First-principles data

Within harmonic transition-state theory on r2SCAN+rVV10//rev-vdW-DF2, CH3NHC(ads) → CH3NC(ads) + H(ads) on the Co(0001) surface (remark: the same calculation in rev-vdW-DF2 missed its lab check on barriers) is found to have a lg(k_fwd/s⁻¹) at 200 °C of 2.1, a lg(k_fwd/s⁻¹) at 300 °C of 3.9, a lg(k_fwd/s⁻¹) at 400 °C of 5.2 and a common logarithm of the rate constant of the back reaction in s⁻¹ per site, at 300 °C and unit coverages of 1.9.